DFT (r2SCAN) predicts that Al2 Au2 In1 Sn1 (Cmc2_1) has a shear modulus of 48 GPa and a Young's modulus of 123 GPa.